First-principles data

(111)-oriented Nb4WSi3 surface in I4/mcm, No. 140 / r2SCAN / E_surf 2.51 J/m^2
(332)-oriented Gd4As3 surface in I-43d, No. 220 / r2SCAN+rVV10 / E_surf 1.29 J/m^2
(311)-oriented TiB12 surface in Fm-3m, No. 225 / r2SCAN+rVV10 (remark: perhaps lowered by a distortion) / E_surf 2.69 J/m^2
(001)-oriented Ru2Ge surface in Pnma, No. 62 / r2SCAN / E_surf 2.03 J/m^2
(10-11)-oriented β-Nb2N surface in P-31m, No. 162 / r2SCAN / E_surf 2.72 J/m^2
(10-1)-oriented Hf2NbC2 surface in C2/c, No. 15 / r2SCAN / E_surf 2.01 J/m^2
(010)-oriented Ni3B surface in Pnma, No. 62, non-spin-polarized / LDA / E_surf 3.01 J/m^2
Ca3PtZn2 in Pnma, (102) surface / r2SCAN / E_surf 0.66 J/m^2
(110)-oriented ordered Mg0.5Cd0.5SiP2 surface in I-4, No. 82 / r2SCAN / E_surf 0.86 J/m^2
(101)-oriented PbBi4S7 surface in Cm, No. 8 / r2SCAN+rVV10 / E_surf 0.47 J/m^2
Hf4FeSn2 in I4/mcm, (110) surface / r2SCAN / E_surf 1.22 J/m^2
(111)-oriented Ta3MoCo2 surface in Fmm2, No. 42, non-spin-polarized / r2SCAN / E_surf 3.03 J/m^2